First-principles data

Task: estimate the HISS+SOC result for the (010) facet of SrCuInSe3 (P21/m) (4.0 Å film).
Answer: computed min. direct gap 2.909 eV

Q: What does r2SCAN+SOC give for Y6AlSb2 (P-62m) (remark: doubtful: it includes the strain energy of another functional's geometry)?
A: The heat of formation is -0.75 eV/atom.